{"compound": "GaAs (gallium arsenide)", "system": "complex of a Si-for-As substitution and a Se-for-As substitution, charge 0, atom: Se with 4 Ga at 2.54 to 2.60 Å, part of the defect", "method": "PBEsol ΔSCF on r2SCAN geometries", "remark": "such values missed their lab check, which had only other elements; one k-point can split like atoms by about 0.3 eV", "Se 3d BE shift referenced to the selenium-on-arsenic defect with charge +1 [eV]": -0.27}